Computed values

When the Pt-Co-Ni-Al compound Pt2Co3Ni2Al7 (P2/m, monoclinic) is calculated with DFT-HSE06 (remark: doubtful: it includes the strain energy of another functional's geometry), the excess enthalpy over a mechanical mixture of P2/m Pt2Ni5Al7 and P2/m Pt2Co5Al7 is -44.67 meV per atom.